Computed values

clean Si(001)-2×1, reaction GeH4(g) → GeH3* + H* (dissociative adsorption) at facing atoms of two dimer rows (bare Si and bare Si), 2.36 nm² cell by r2SCAN+rVV10 (remark: a state with two lone dangling bonds may have a lower, spin-polarized form) → ZPE contribution to the overall reaction energy, from the separated reactants to the product 0.05 eV